Simulation summary

| formula | system | method | remark | result |
|---|---|---|---|---|
| gas-phase reaction AlMe2Cl(PH3) → AlMe2Cl + PH3 | - | CCSD(T)//PBE0-D3(BJ) | - | bond strength as the dissociation enthalpy at T = 298 K 47.0 kJ/mol |
| gas-phase reaction HfF4(thf) → HfF4 + THF | thf: tetrahydrofuran | CCSD(T)//PBE0-D3(BJ) | not checked against measurements | bond strength as the dissociation enthalpy at T = 298 K 102.2 kJ/mol |
| gas-phase reaction Zr(MeCp)(NH2)3 → Zr(MeCp)(NH2)2 + NH2 | - | PBE0-D3(BJ) | not checked against measurements | bond strength as the dissociation enthalpy at T = 298 K 382.8 kJ/mol; entropy change of the reaction at 298 K and 1 bar 173 J/(mol K) |
| gas-phase reaction NbCl4(OSiMe3) → NbCl4 + OSiMe3 | - | ωB97M-V//PBE0-D3(BJ) | not checked against measurements | bond strength as the dissociation enthalpy at T = 298 K 382.4 kJ/mol; reaction Gibbs free energy at 298 K and 1 bar 327 kJ/mol; reaction Gibbs free energy at 500 K and 1 bar 287 kJ/mol; reaction Gibbs free energy at 700 K and 1 bar 248 kJ/mol |